In experiments on unstrained GaP (zincblende, F-43m), the smallest direct gap is 2.8 eV (Γ15v to Γ1c). When gallium phosphide (GaP) [Pa-3, #205] (in the unit cell of GaAs) is calculated with DFT-HSE06, the calculated smallest direct gap is 0.607 eV.